Simulation summary

tetragonal Sc4RuAg3 in P4/mmm, (110) face, 11.5 Å thick film by DFT (r2SCAN) => mean distance to the closest neighbouring atom 2.805 Å, distance between the top and bottom atomic planes of the slab 9.514 Å, min. internuclear distance 2.599 Å
Pd3Bi2S2 in I213, W substituting for Bi, 1 in 8 by DFT (r2SCAN) => average DOS within approximately ±0.4 eV of the Fermi level 0.446 states/eV per atom
HfZrMo, thin film exposing the (100) face, approximately 8 Å thick, with Nb on the outermost Zr sites by hybrid DFT (HSE06) => calculated energy gap 0.00 eV
A15 Nb3Al, substitutional Mo impurity at the Nb site, 1 out of 24 by DFT (PBEsol) => average DOS within approximately ±0.4 eV of the Fermi level 1.243 states/eV per atom